Ir-substituted TaSi2(10-12) (Si-terminated, one Si → Ir, site depth 1.9 Å) by rev-vdW-DF2 → height of the iridium atom over the uppermost atoms of the pristine surface -1.85 Å, displacement Δr of Ir from its nominal lattice site 0.10 Å, nearest Ir–Si separation 2.52 Å, nearest Ir–Ta separation 2.62 Å, net charge on iridium (Bader partitioning) -1.30 e, maximum relaxation distance of any host atom 0.17 Å